Si0.5Ge0.5(100)-(2×1), with one H on each dimer atom, etch step H2O2(g) → H2O (near the surface, with no covalent bond to it) + O (on the site's own Ge and its neighbour Si), with the surface's Ge-Si (the named bond) parted (the first reaction of H2O2 near the Ge-Si dimer bond of (*Si)2(*SiH)GeH), at a site where one Si atom starts bonded to H at 1.49, Ge at 2.38, Ge at 2.39, Ge at 2.44 Å, 1.22 nm² cell
functional: rev-vdW-DF2//r2SCAN+rVV10
remark: r2SCAN+rVV10 missed its lab check on barriers; another bond may react more easily; one random arrangement of the alloy
intrinsic barrier from the adsorbed state: 0.50 eV
energy of the transition state relative to the isolated reactants: 0.27 eV
barrier height for the reverse reaction: 4.74 eV
overall barrier (largest rise from any state to a later one): 0.50 eV

OH-functionalized amorphous SiO2 at 4.1 OH/nm², etch step (*O)3Si(OH) + H2O(g) + H2O(g) → (*O)2Si(OH)2 + *OH + H2O(g) (H2O breaking the Si-O back bond, with a second H2O as the proton's relay), Si site with initial Si-O bond lengths of 1.60, 1.63, 1.64 and 1.64 Å, cleavage of the 1.64 Å bond, 1.45 nm² surface cell
functional: HSE06-D3(BJ)//r2SCAN+rVV10 with a CCSD(T) cluster correction
remark: r2SCAN+rVV10 missed its lab check on barriers; a higher saddle may lie on the way; one patch of a glass that a learned potential made; one site of one small amorphous model; the surface is metastable, as it has a lower form
ΔE‡ relative to the adsorbed reactants: 1.68 eV
E(TS) − E(separated reactants): 0.39 eV
energy barrier for the back reaction from the adsorbed product complex: 1.16 eV

bare TiN(100) surface, reaction [C6H13S]* + Ru(tmm)(CO)3 → [C6H13S]Ru(tmm)(CO)2* + CO (Ru(tmm)(CO)3 = tricarbonyl(trimethylenemethane)ruthenium) at a full inhibitor layer of hexanethiol (bound by HexSH → C6H13S* + ½ H2; 5.6 per nm²), less one molecule per cell,, 1.78 nm² supercell
functional: rev-vdW-DF2//r2SCAN+rVV10
remark: not checked against measurements; a higher saddle may lie on the way; an unconfirmed saddle; its electronic state is in doubt; other bonds change too
transition-state energy relative to the adsorbed state: 3.28 eV

otherwise clean Si(001) surface in its 2×1 reconstruction under +3.0% in-plane strain, reaction SiH2Cl* → SiHCl* + H* (decomposition of an adsorbed fragment; the group's H moves to a surface Si atom that is three or more bonds from its site, and its Si atom bonds to a surface Si atom that is two bonds from its site) at the two atoms of one dimer (Si-SiH2Cl and Si-Cl), 2.51 nm² surface cell
functional: r2SCAN+rVV10
remark: this method missed its lab check on barriers; a bare dimer is flat rather than buckled in some state; a lower path may exist; on this stretched face a flat dimer may be lower
forward reaction barrier, Ea,fwd: 1.37 eV
reverse activation barrier Ea(rev): 2.30 eV

clean Mo(110), reaction [C6H17N2Si]* + MoO2(acac)2 → acac* + [C6H17N2Si]MoO2(acac)* (MoO2(acac)2 = bis(acetylacetonato)dioxomolybdenum) at a full inhibitor layer of bis(dimethylamino)dimethylsilane (bound by SiMe2(NMe2)2 → SiC6H17N2* + ½ H2; 2.0 per nm²), 1.54 nm² supercell
functional: optB88-vdW//r2SCAN+rVV10
remark: not checked against measurements; from a constrained structure, not a true saddle; the adsorbed precursor is ionized, so this holds only at about one per cell
transition-state energy relative to the adsorbed state: 3.98 eV

amorphous Si3N4 with 4.3 NH2 and 4.3 NH per nm², reaction N-H* + Hf(OtBu)4 → N-Hf(OtBu)3* + tBuOH (Hf(OtBu)4 = tetrakis(tert-butoxo)hafnium) at a full inhibitor layer of acetylacetone (enol) (bound by Hacac + NH2* → C5H7O2* + NH3; 3.4 per nm²), 1.16 nm² cell
functional: r2SCAN+rVV10
remark: not checked against measurements; crowded by its periodic images; from a constrained structure, not a true saddle; its edge-sharing tetrahedra may be unusually reactive; one patch of a glass that a learned potential made; other bonds change too; the slab has a lower form
transition-state energy relative to the adsorbed state: 7.95 eV

Ge(110) with a monolayer of H (one on each outermost Ge atom), etch step (*Ge)(*GeH)2GeF + HF(g) + HF(g) → (*Ge)(*GeH)GeF2 + *GeH2 + HF(g) (HF breaking the Ge-Ge chain bond, with a second HF as the proton's relay), 1.36 nm² surface cell
functional: RPBE//r2SCAN+rVV10
remark: r2SCAN+rVV10 missed its lab check on barriers
ΔE‡ relative to the adsorbed reactants: 2.43 eV
E(TS) − E(separated reactants): 1.98 eV
energy barrier for the back reaction from the adsorbed product complex: 1.14 eV

bare a-HfO2, etch step (*Br)2(*O)2HfBr2 → the surface without it + HfBr4(g) (HfBr4 leaving; once the site has reacted with 4 HBr), 1.19 nm² surface cell
functional: HSE06-D3(BJ)//r2SCAN+rVV10
remark: not checked against measurements; a lower path may exist; it's only for a move to another site; one patch of a glass that a learned potential made; the saddle may be that of another motion
activation energy from an intermediate: 0.69 eV
activation energy of the reverse reaction, measured from an intermediate: 0.83 eV

otherwise H-covered Si(001)-2×1, reaction SiHCl3(g) → SiHCl2* + Cl* (dissociative adsorption; SiHCl2 goes to the Si atom and Cl to the Ga atom) at the two atoms of one dimer (bare Si and bare Ga), 2.36 nm² cell
functional: RPBE//r2SCAN+rVV10
remark: r2SCAN+rVV10 missed its lab check on barriers
forward reaction barrier from the adsorbed state: 0.58 eV
apparent activation energy (TS relative to the separated reactants): 0.71 eV
reverse activation barrier Ea(rev): 1.36 eV
overall energy barrier (largest rise from any state to a later one): 0.71 eV

hydroxylated anatase TiO2(001), OH_t density = 4.7 nm⁻² (t = terminal), reaction O-H* + SiCl4 → O-SiCl3* + HCl (first ligand exchange), 1.28 nm² surface cell
functional: RPBE//r2SCAN+rVV10
remark: r2SCAN+rVV10 missed its lab check on barriers; a lower path may exist; a more strongly bound state lies off this path; the saddle covers only part of the step
forward reaction barrier from the adsorbed state: 1.06 eV
energetic span δE, max(Ej − Ei) with state j after state i, desorption included: 1.30 eV